First-principles data

At the r²SCAN+rVV10 level, a slab model of the orthorhombic Pca21 HfO2 (011) surface (free-standing, 8 cation layers) (polar axis c, with 4 H2O taken up on each face and 1 × (H⁺ taken off on the positive face and H⁺ added on the negative face) per 37 Å² cell) (remark: not checked against measurements; some molecules are loosely bound and turn easily; sensitive to the arrangement of H; the k-mesh can miss a band edge) shows an ionisation potential at the positive polar surface of 7.03 eV, an ionization energy of the negative polar surface of 5.45 eV, an electron affinity of the positive polar surface of 2.35 eV, an electron affinity (negative polarization face) of 0.77 eV and a theoretical energy gap (counting any surface states) of 4.68 eV. According to r²SCAN+rVV10, a free-standing (-111) film of 6 cation layers cut from monoclinic (P21/c) ZrO2 (bare) (remark: not checked against measurements; the k-mesh can miss a band edge) has an IP (average of both sides) of 6.85 eV, an average electron affinity (EA) of the top and bottom surfaces of 2.96 eV and a theoretical energy gap (counting any surface states) of 3.89 eV. According to r²SCAN+rVV10, a free-standing (100) film of 8 cation layers cut from tetragonal (P42/nmc) Hf0.5Zr0.5O2 (indexed on a 3.6 × 3.6 × 5.2 Å cell, Hf and Zr in alternate planes, with 4 H2O taken up on each face per 37 Å² cell) (remark: not checked against measurements; some molecules are loosely bound and turn easily; sensitive to the arrangement of H; the k-mesh can miss a band edge) has an IP (average of both sides) of 7.34 eV, an average electron affinity (EA) of the top and bottom surfaces of 2.46 eV and a theoretical energy gap (counting any surface states) of 4.88 eV.